compound; system; theory; remark; minimum energy thermochemically required for the reaction at 0 K [eV]
gas-phase dissociative ionization e⁻ + GaCl2(NEtMe) → GaCl(NEtMe) + Cl⁺ + 2 e⁻; -; ωB97M-V//ωB97X-D3(BJ); not checked against measurements; 17.33
reaction NbO(OH)₃(g) + e⁻ → NbO(OH)₂⁺(g) + OH(g) + 2e⁻; -; B2GP-PLYP-D3(BJ)//ωB97X-D3(BJ); not checked against measurements; 12.68
the gas-phase dissociative electron attachment e⁻ + SiHFI2 → SiFI2 + H⁻; -; r2SCAN-D4//ωB97X-D3(BJ); not checked against measurements; 2.83
gas-phase dissociative ionization e⁻ + iPr-fmd → (CH3)2CHNCNCH(CH3)2⁺ + H + 2 e⁻; parent molecule: the neutral radical of the N,N'-diisopropylformamidinato ligand; r2SCAN-D4//ωB97X-D3(BJ); not checked against measurements; 9.58
the gas-phase dissociative electron attachment e⁻ + GeEtCl → GeEt⁻ + Cl; -; ωB97M-V//ωB97X-D3(BJ); not checked against measurements; 3.42
the gas-phase dissociative ionization e⁻ + C5Me5 → C10H14 (SMILES C=C1C(C)=C(C)C(C)=C1C) + H⁺ + 2 e⁻; parent molecule: pentamethylcyclopentadienyl radical; B2GP-PLYP-D3(BJ)//ωB97X-D3(BJ); not checked against measurements; 15.63
gas-phase dissociative electron attachment e⁻ + CrO2Me2 → CrO2Me⁻ + CH3; -; ωB97M-V//ωB97X-D3(BJ); "not checked against measurements; unsure, as CCSD(T) disagrees; the double hybrid and the other functionals disagree"; -0.72
gas-phase ion-pair formation e⁻ + Hf(NMe2)(OH)3 → Hf(NMe2)(OH)2⁺ + OH⁻ + e⁻; -; B2GP-PLYP-D3(BJ)//ωB97X-D3(BJ); not checked against measurements; 9.84
process e⁻ + Si(SiH₃)₃ → Si(SiH₃)₂ + SiH₃⁻ (dissociative attachment, gas phase); -; B2GP-PLYP-D3(BJ)//ωB97X-D3(BJ); not checked against measurements; 1.47
gas-phase dissociative ionization e⁻ + Bi(OMe)3 → Bi(OMe)2 + OCH3⁺ (rearranged) + 2 e⁻; -; B2GP-PLYP-D3(BJ)//ωB97X-D3(BJ); not checked against measurements; 9.97
gas-phase DEA reaction RuF₂Cl + e⁻ → RuFCl + F⁻; -; CCSD(T)//ωB97X-D3(BJ); not checked against measurements; -0.02
gas-phase ion-pair formation e⁻ + MoMeCl → MoMe⁺ + Cl⁻ + e⁻; -; r2SCAN-D4//ωB97X-D3(BJ); not checked against measurements; 8.03
the gas-phase dissociative ionization e⁻ + IrCl4 → IrCl3 + Cl⁺ + 2 e⁻; -; r2SCAN-D4//ωB97X-D3(BJ); not checked against measurements; 15.66
gas-phase dissociative electron attachment e⁻ + Mo(NtBu)2(OH)2 → Mo(NtBu)2(OH) + OH⁻; -; r2SCAN-D4//ωB97X-D3(BJ); not checked against measurements; 2.81
gas-phase dissociative ionization e⁻ + AcOnBu → CH3C(O)OCH2⁺ + nPr + 2 e⁻; parent molecule: butyl acetate; ωB97M-V//ωB97X-D3(BJ); -; 10.89
gas-phase dissociative electron attachment e⁻ + MoO2Me → MoO2 + CH3⁻; -; ωB97M-V//ωB97X-D3(BJ); not checked against measurements; 2.94
gas-phase dissociative electron attachment e⁻ + OPh → Ph⁻ + O; parent molecule: phenoxyl radical; B2GP-PLYP-D3(BJ)//ωB97X-D3(BJ); "not checked against measurements; spin-contaminated"; 4.14
gas-phase dissociative electron attachment e⁻ + SbH2(OiPr) → SbH2⁻ + OiPr; -; r2SCAN-D4//ωB97X-D3(BJ); not checked against measurements; 1.29
gas-phase dissociative electron attachment e⁻ + SiCl2(NHtBu) → SiCl(NHtBu) + Cl⁻; -; r2SCAN-D4//ωB97X-D3(BJ); not checked against measurements; -0.60
gas-phase dissociative electron attachment e⁻ + Sn(allyl)2 → Sn(allyl) + allyl⁻; -; r2SCAN-D4//ωB97X-D3(BJ); not checked against measurements; 1.23
RhI⁺ formation from gas-phase RhI₂ (e⁻ + RhI₂ → RhI⁺ + I + 2e⁻); -; PBE0-D3(BJ)//ωB97X-D3(BJ); "not checked against measurements; includes a large, rough spin-orbit shift; a ground state's spin is unsure"; 10.33
gas-phase dissociative ionization e⁻ + YEtCl2 → YEtCl + Cl⁺ + 2 e⁻; -; r2SCAN-D4//ωB97X-D3(BJ); not checked against measurements; 18.56
dissociative attachment of a free electron to ZrCl₄(AsH₃) (gas phase, products ZrCl₃(AsH₃)⁻ and Cl); -; r2SCAN-D4//ωB97X-D3(BJ); not checked against measurements; 3.34
the gas-phase ion-pair formation e⁻ + SiFClBr → SiClBr⁺ + F⁻ + e⁻; -; r2SCAN-D4//ωB97X-D3(BJ); not checked against measurements; 10.75